Computed values

Task: estimate the r2SCAN+U result for InGaVF6 (P312).
Answer: centroid of the In-projected phonon DOS 52 1/cm, centroid of the Ga-projected phonon DOS 250 1/cm, centroid of the V-projected phonon DOS 255 1/cm and centroid of the F-projected phonon DOS 293 1/cm

Task: estimate the r2SCAN+SOC result for electrons in MoO3 (Pc).
Answer: thermopower at 600 K for a doping level of 1e+18 cm⁻³ -766 μV K⁻¹, thermopower at 600 K for a doping level of 1e+19 cm⁻³ -567 μV K⁻¹, thermopower at 600 K for a doping level of 1e+20 cm⁻³ -370 μV K⁻¹ and thermopower at 600 K for a doping level of 1e+21 cm⁻³ -184 μV K⁻¹

Q: What does r2SCAN meta-GGA give for Na₂Fe₂OSe₂ (I4/mmm, No. 139)?
A: The vibrational Helmholtz free energy at 50 K is 33 meV/atom, the vibrational Helmholtz free energy at 100 K is 29 meV/atom, the vibrational Helmholtz free energy at 200 K is 11 meV/atom, the vibrational Helmholtz free energy at 298 K is -18 meV/atom, the vibrational Helmholtz free energy at 600 K is -148 meV/atom and the vibrational Helmholtz free energy at 1000 K is -381 meV/atom.

Task: estimate the r2SCAN meta-GGA result for CaBiO₃ (P2₁/c, No. 14) (remark: has imaginary modes).
Answer: optical dielectric constant 6.32, refractive index 2.51, birefringence Δn 0.145, normal-incidence reflectance below the band gap 0.185, electronic part of the polarisability (α_el) 11.0 Å³ per formula unit and ω_LO,max 582 1/cm